mercury tungsten iodide (HgWI$_6$) in P$\bar{1}$ was studied in HSE06+D3, where its cell volume per atom equals 34.2 Å3/atom. Within r²SCAN, magnesium indium silicide (MgInSi) in P$\bar{1}$ is found to have a cell volume per atom of 22.0 Å3/atom.